{"formula": "bare (110) face of molybdenum", "case": "reaction [C4H9O3P]H* + MoCl5 → [C4H9O3P]MoCl4* + HCl at a full inhibitor layer of butylphosphonic acid (bound by BuPO3H2 → PC4H10O3* + ½ H2; 5.9 per nm²), 1.54 nm² supercell", "xc": "r2SCAN+rVV10", "remark": "not checked against measurements; from a constrained structure, not a true saddle", "transition-state level, with the zero of energy at the separated reactants [eV]": 3.37}
{"formula": "CH2-bridged OSG (SiCOH) with CH2 at 25% of the bridging sites (modeled as Si32C16O48H32)", "case": "reaction Si-O + H2O → Si-OH + H-O of one molecule with one Si-O bond, scissile bond of 1.62 Å chosen to give a low-energy product, attacked Si center 4-fold coordinated by O, departing O 2-fold by Si with a bond angle of 162°", "xc": "r2SCAN on r2SCAN+rVV10 geometries", "remark": "barely checked against measurements; the glass is a bond-switching model; probably about 0.2 eV too low, to judge by coupled cluster on molecules", "relative TS energy ΔETS (w.r.t. the gas-phase reactant and guest-free glass) [eV]": 1.08, "activation energy relative to the molecule's lowest-energy state next to the bond [eV]": 1.32}
{"formula": "O-terminated TiN(111) with 1 ML O on the sites of the next N layer and H on 1/3 of the O atoms", "case": "reaction O-H* + HfCl4 → O-HfCl3* + HCl at a full inhibitor layer of trimethoxy(propyl)silane (bound by Si(nPr)(OMe)3 + H* → SiC5H13O2* + CH4O; 1.8 per nm²), less one molecule per cell,, 1.62 nm² supercell", "xc": "rev-vdW-DF2//r2SCAN+rVV10", "remark": "not checked against measurements", "transition-state level, with the zero of energy at the separated reactants [eV]": -0.73, "activation barrier relative to the adsorbed state [eV]": 0.57, "transition-state energy difference between the inhibited and uninhibited surfaces (inhibited − uninhibited, each at its best site) [eV]": 0.16, "ΔE, separated reactants → adsorbed products [eV]": -1.51, "overall reaction energy, separated reactants to separated products [eV]": -1.19}
{"formula": "bare (0001) face of ruthenium", "case": "reaction Hf(NMe2)4 → Hf(NMe2)3* + NMe2* (Hf(NMe2)4 = tetrakis(dimethylamido)hafnium) at a full inhibitor layer of acetic acid (bound by AcOH → C2H3O2* + ½ H2; 7.6 per nm²), 1.57 nm² supercell", "xc": "optB88-vdW//r2SCAN+rVV10", "remark": "not checked against measurements; from a constrained structure, not a true saddle; the inhibitors move aside, over an unknown barrier", "transition-state level, with the zero of energy at the separated reactants [eV]": 4.71, "activation barrier relative to the adsorbed state [eV]": 5.49, "transition-state energy difference between the inhibited and uninhibited surfaces (inhibited − uninhibited, each at its best site) [eV]": 7.27}
{"formula": "bare amorphous HfO2", "case": "reaction HfCl4 → HfCl3* + Cl*, 1.19 nm² cell", "xc": "HSE06-D3(BJ)//r2SCAN+rVV10", "remark": "r2SCAN+rVV10 missed its lab check on barriers; an unconfirmed saddle; one patch of a glass that a learned potential made; other bonds change too", "transition-state level, with the zero of energy at the separated reactants [eV]": -3.94}
{"formula": "non-crystalline Si3N4 with 4.3 surface NH2 and 4.3 surface NH per square nanometer", "case": "reaction Mo(CO)6 → Mo(CO)5* + CO at a full inhibitor layer of benzotriazole (bound by benzotriazole + NH2* → C6H4N3* + NH3; 3.4 per nm²), less one molecule per cell,, 1.16 nm² supercell", "xc": "r2SCAN+rVV10", "remark": "not checked against measurements; its edge-sharing tetrahedra may be unusually reactive; one patch of a glass that a learned potential made; the slab has a lower form", "transition-state level, with the zero of energy at the separated reactants [eV]": 0.90, "activation barrier relative to the adsorbed state [eV]": 1.59, "transition-state energy difference between the inhibited and uninhibited surfaces (inhibited − uninhibited, each at its best site) [eV]": 0.36, "ΔE, separated reactants → adsorbed products [eV]": 0.57, "overall reaction energy, separated reactants to separated products [eV]": 0.28}
{"formula": "amorphous SiO2 with 4.1×10¹⁴ OH/cm²", "case": "reaction O-[C3H9Si]* + InMe3 → O-InMe2* + [C3H9Si]Me (InMe3 = trimethylindium) at a full inhibitor layer of (dimethylamino)trimethylsilane (bound by SiMe3(NMe2) + H* → SiC3H9* + C2H7N; 2.8 per nm²), less one molecule per cell,, 1.45 nm² supercell", "xc": "rev-vdW-DF2//r2SCAN+rVV10", "remark": "not checked against measurements; one patch of a glass that a learned potential made; the slab has a lower form", "transition-state level, with the zero of energy at the separated reactants [eV]": 1.68, "activation barrier relative to the adsorbed state [eV]": 2.22, "ΔE, separated reactants → adsorbed products [eV]": -0.27, "overall reaction energy, separated reactants to separated products [eV]": 0.22}
{"formula": "amorphous TiO2 with 4.1×10¹⁴ OH/cm²", "case": "reaction MoCl5 → MoCl4* + Cl* at a full inhibitor layer of acetylacetone (enol) (bound by Hacac + OH* → C5H7O2* + H2O; 2.0 per nm²), less one molecule per cell,, 1.46 nm² supercell", "xc": "HSE06-D3(BJ)//r2SCAN+rVV10", "remark": "not checked against measurements; from a constrained structure, not a true saddle; one patch of a glass that a learned potential made; the true top may be higher", "transition-state level, with the zero of energy at the separated reactants [eV]": -0.82, "activation barrier relative to the adsorbed state [eV]": 0.56, "transition-state energy difference between the inhibited and uninhibited surfaces (inhibited − uninhibited, each at its best site) [eV]": 0.75}
{"formula": "bare α-Al2O3(0001)", "case": "reaction CCTBA → CO* + C11H10Co2O5* (dissociative adsorption), 1.37 nm² cell", "xc": "r2SCAN+rVV10", "remark": "this method missed its lab check on barriers; a lower path may exist", "ΔE‡ measured from the infinitely separated reactants [eV]": 0.23, "energy barrier of the reverse step [eV]": 0.45}
{"formula": "bare C54-TiSi2(001)", "case": "reaction MoCl5 → MoCl4* + Cl* at a full inhibitor layer of acetic acid (bound by AcOH → C2H3O2* + H*; 3.2 per nm²), 1.57 nm² cell", "xc": "rev-vdW-DF2//r2SCAN+rVV10", "remark": "not checked against measurements; an unconfirmed saddle; the slab has a lower form", "transition-state level, with the zero of energy at the separated reactants [eV]": -1.50, "activation barrier relative to the adsorbed state [eV]": 0.08, "transition-state energy difference between the inhibited and uninhibited surfaces (inhibited − uninhibited, each at its best site) [eV]": 5.30}
{"formula": "bare W(110)", "case": "reaction [C8H18O3P]H* + HfCp(NMe2)3 → [C8H18O3P]Hf(C5H5)(NMe2)2* + HNMe2 (HfCp(NMe2)3 = (cyclopentadienyl)tris(dimethylamido)hafnium) at a full inhibitor layer of octylphosphonic acid (bound by OctPO3H2 → PC8H18O3* + ½ H2; 5.4 per nm²), 1.48 nm² cell", "xc": "rev-vdW-DF2//r2SCAN+rVV10", "remark": "not checked against measurements; from a constrained structure, not a true saddle", "transition-state level, with the zero of energy at the separated reactants [eV]": 9.62, "activation barrier relative to the adsorbed state [eV]": 10.14}
{"formula": "amorphous InGaZnO4 with 6.9×10¹⁴ OH/cm²", "case": "reaction [C4H9S]* + HfCl4 → Cl* + [C4H9S]HfCl3 at a full inhibitor layer of butanethiol (bound by BuSH + OH* → C4H9S* + H2O; 5.2 per nm²), less one molecule per cell,, 1.16 nm² supercell", "xc": "rev-vdW-DF2//r2SCAN+rVV10", "remark": "not checked against measurements; from a constrained structure, not a true saddle; one patch of a glass that a learned potential made; the products lie above the transition state; the slab has a lower form; the top may be a constrained point on the way into the layer", "transition-state level, with the zero of energy at the separated reactants [eV]": -0.10}
{"formula": "model native oxide of Cu: Cu2O(100), bridging OH coverage 5.6 per nm²", "case": "reaction O-H* + Ru(tmm)(CO)3 → O-Ru(CO)3(tmm·H)* (Ru(tmm)(CO)3 = tricarbonyl(trimethylenemethane)ruthenium) at a full inhibitor layer of aniline (bound by aniline + OH* → C6H6N* + H2O; 4.2 per nm²), 1.43 nm² supercell", "xc": "r2SCAN+rVV10", "remark": "not checked against measurements; from a constrained structure, not a true saddle", "transition-state level, with the zero of energy at the separated reactants [eV]": 3.45, "activation barrier relative to the adsorbed state [eV]": 3.98, "transition-state energy difference between the inhibited and uninhibited surfaces (inhibited − uninhibited, each at its best site) [eV]": 3.26}
{"formula": "Si(100)-2×1:H, with a single H on every dimer atom", "case": "reaction Si-H* + Ru(EtCp)2 → Si-Ru(EtCp)* + EtCpH (Ru(EtCp)2 = bis(ethylcyclopentadienyl)ruthenium) at a full inhibitor layer of butylphosphonic acid (bound by BuPO3H2 + H* → PC4H10O3* + H2; 5.1 per nm²), less one molecule per cell,, 1.18 nm² supercell", "xc": "rev-vdW-DF2//r2SCAN+rVV10", "remark": "not checked against measurements; a structure isn't fully relaxed; a surface atom is drawn up, over an unknown barrier; from a constrained structure, not a true saddle; its electronic state is in doubt; other bonds change too", "transition-state level, with the zero of energy at the separated reactants [eV]": 5.69, "activation barrier relative to the adsorbed state [eV]": 6.36}
{"formula": "bare (111) face of platinum", "case": "reaction Ru(tmm)(CO)3 → C7H5O3Ru* + H* (by C-H scission; Ru(tmm)(CO)3 = tricarbonyl(trimethylenemethane)ruthenium) at a full inhibitor layer of aniline (bound by aniline → aniline*; 1.8 per nm²), 1.67 nm² supercell", "xc": "optB88-vdW//r2SCAN+rVV10", "remark": "not checked against measurements; the inhibitors move aside, over an unknown barrier; the top may be a constrained point on the way into the layer", "transition-state level, with the zero of energy at the separated reactants [eV]": -0.03, "transition-state energy difference between the inhibited and uninhibited surfaces (inhibited − uninhibited, each at its best site) [eV]": 2.18}
{"formula": "bare (111) face of copper", "case": "reaction Ru(tmm)(CO)3 → Ru(tmm)(CO)2* + CO* (Ru(tmm)(CO)3 = tricarbonyl(trimethylenemethane)ruthenium) at a full inhibitor layer of butylamine (bound by BuNH2 → C4H10N* + ½ H2; 6.1 per nm²), less one molecule per cell,, 1.48 nm² supercell", "xc": "optB88-vdW//r2SCAN+rVV10", "remark": "not checked against measurements; an unconfirmed saddle", "transition-state level, with the zero of energy at the separated reactants [eV]": 2.50, "activation barrier relative to the adsorbed state [eV]": 3.21, "transition-state energy difference between the inhibited and uninhibited surfaces (inhibited − uninhibited, each at its best site) [eV]": 2.54}
{"formula": "low-k organosilicate glass (SiCOH) with a 1:3 CH3:Si ratio (Si30C10O55H30 supercell)", "case": "reaction Si-O + H2O → Si-OH + H-O of one molecule with one Si-O bond, local geometry of one 1.63 Å bond selected for low product-state energy: target Si linked to 3 O and 1 C, outgoing O to 2 Si with a bridging angle of 151°", "xc": "PBE0-D3(BJ) on r2SCAN+rVV10 geometries", "remark": "barely checked against measurements; the glass is a bond-switching model; probably about 0.2 eV too low, to judge by coupled cluster on molecules", "relative TS energy ΔETS (w.r.t. the gas-phase reactant and guest-free glass) [eV]": 1.09, "activation energy relative to the molecule's lowest-energy state next to the bond [eV]": 1.00}
{"formula": "hydroxylated monoclinic ZrO2 (-111) surface with a bridging OH density of 4.5 nm⁻²", "case": "reaction O-H* + Hf(MeCp)2Me(OMe) → O-Hf(MeCp)2Me* + MeOH (Hf(MeCp)2Me(OMe) = methoxo(methyl)bis(methylcyclopentadienyl)hafnium), 1.33 nm² supercell", "xc": "ωB97M-V//r2SCAN+rVV10", "remark": "r2SCAN+rVV10 missed its lab check on barriers; a lower path may exist", "transition-state level, with the zero of energy at the separated reactants [eV]": -1.01}
{"formula": "amorphous hydrogenated silicon carbonitride (a-SiCN:H) containing 39 at.% hydrogen (Si36N22C28H54 model)", "case": "reaction Si-C + HCl → Si-Cl + H-C of one molecule with one Si-C bond, at one 1.89 Å bond picked for a low transition state and for a low product, with the attacked Si bonded to 1 H, 1 N and 2 C, and the leaving C to 1 H and 3 Si at angles of 90°, 110° and 146° to the bond", "xc": "rev-vdW-DF2 on r2SCAN+rVV10 geometries", "remark": "barely checked against measurements; the glass is a bond-switching model; probably about 0.2 eV too low, to judge by coupled cluster on molecules; the highest of 2 saddles", "relative TS energy ΔETS (w.r.t. the gas-phase reactant and guest-free glass) [eV]": 0.34, "activation energy relative to the molecule's lowest-energy state next to the bond [eV]": 0.79}
{"formula": "disordered RuO2 layer on Ru(0001), with 3.8 OH per nm² (a model of ruthenium's native oxide)", "case": "reaction O-[C3H9Si]* + HfCl4 → O-HfCl3* + [C3H9Si]Cl at a full inhibitor layer of (dimethylamino)trimethylsilane (bound by SiMe3(NMe2) + H* → SiC3H9* + C2H7N; 2.5 per nm²), 1.57 nm² supercell", "xc": "rev-vdW-DF2//r2SCAN+rVV10", "remark": "not checked against measurements; its electronic state is in doubt; one patch of a glass that a learned potential made", "transition-state level, with the zero of energy at the separated reactants [eV]": 2.17, "activation barrier relative to the adsorbed state [eV]": 2.52, "ΔE, separated reactants → adsorbed products [eV]": -0.22, "overall reaction energy, separated reactants to separated products [eV]": -0.40}
{"formula": "Si28B6P4O75 glass (a borophosphosilicate with Si, B and P in the atomic proportions 14:3:2)", "case": "reaction P-O + NH3 → P-NH2 + H-O of one molecule with one P-O bond, P–O scission at a site chosen as representative, 1.57 Å bond, target P bound to 4 O, leaving-group O shared by 1 P and 1 Si with a bridging angle of 138°", "xc": "r2SCAN on r2SCAN+rVV10 geometries", "remark": "barely checked against measurements; the glass is a bond-switching model; probably about 0.2 eV too low, to judge by coupled cluster on molecules; the highest of 2 saddles; the H passes by way of another atom; a higher saddle may lie on the way", "relative TS energy ΔETS (w.r.t. the gas-phase reactant and guest-free glass) [eV]": 1.66}